Simulation summary

Compound, Symmetry, System, Functional, Remark, Result
alpha-aluminum(III) oxide, "R3̄c, rhombohedral", "complex of a La-on-Al substitution and interstitial O, most stable geometry for each charge state", r²SCAN, the supercell may bias an open shell's anisotropy; not checked against measurements, "sensitivity of the defect formation energy to biaxial tensile strain in the (001) plane, charge state +1, electron chemical potential at the VBM -762 meV/%; strain derivative of the defect formation energy for uniaxial stress along [100] (tensile strain positive), charge state +1, E_F at the VBM, minimum over defect orientations -309 meV/%; strain coefficient of the formation energy (tension positive) for uniaxial loading along [100] with free lateral relaxation, most positive over orientations, charge +1, Fermi level at E_V -210 meV/%"
hafnium zirconate (HfZrO₄), "Pc, monoclinic", "complex of a La-on-Zr substitution and a W-on-Hf substitution, ordered alloy, lowest-energy configuration for each charge state", DD-r²SCAN, the supercell may bias an open shell's anisotropy; not checked against measurements, "strain derivative of the formation energy in charge state 0 under tensile biaxial strain in the (001) plane -178 meV/%; strain coefficient of the formation energy for uniaxial stress along [100], tension positive, charge state q = 0 -41 meV/%"
monoclinic hafnium(IV) oxide, -, "complex of a Ba-on-Hf substitution and a missing O atom, most stable geometry for each charge state", DD-r²SCAN, the supercell may bias an open shell's anisotropy; not checked against measurements, "sensitivity of the defect formation energy to biaxial tensile strain in the (001) plane, charge state -1, electron chemical potential at the VBM -275 meV/%; formation energy change per unit tensile strain under [100] uniaxial stress, q = -1, E_F at the valence band maximum -79 meV/%"
α-quartz silicon(IV) oxide, "P3₂21, trigonal", "complex of an Al-on-Si substitution and a Cu interstitial, most stable geometry for each charge state", HSE, the supercell may bias an open shell's anisotropy; not checked against measurements, "sensitivity of the defect formation energy to biaxial tensile strain in the (001) plane, charge state +1, electron chemical potential at the VBM -78 meV/%; strain derivative of the defect formation energy for uniaxial stress along [100] (tensile strain positive), charge state +1, E_F at the VBM, minimum over defect orientations -73 meV/%; strain coefficient of the formation energy (tension positive) for uniaxial loading along [100] with free lateral relaxation, most positive over orientations, charge +1, Fermi level at E_V -17 meV/%"
hafnium(IV) silicate (HfSiO₄), "I4₁/amd, tetragonal", "complex of a B-on-Si substitution and a Ti-on-Hf substitution, most stable geometry for each charge state", HSE, the pair may not be bound; the supercell may bias an open shell's anisotropy; not checked against measurements, "sensitivity of the defect formation energy to biaxial tensile strain in the (001) plane, charge state -2, electron chemical potential at the VBM 73 meV/%; strain derivative of the defect formation energy for uniaxial stress along [100] (tensile strain positive), charge state -2, E_F at the VBM, minimum over defect orientations 28 meV/%; strain coefficient of the formation energy (tension positive) for uniaxial loading along [100] with free lateral relaxation, most positive over orientations, charge -2, Fermi level at E_V 41 meV/%"